Task: estimate the vdW-DF-C09 result for the (10-10) surface of L11 NiCu (R-3m) (4.3 Å film).
Answer: vacuum work function 4.9 eV

Task: estimate the DFT-PBEsol result for trigonal O₂Ti (No. 154).
Answer: formation energy -3.0 eV/atom
When O2Ti (phase not stated) is measured, the formation enthalpy is -3.262 eV/atom (298 K).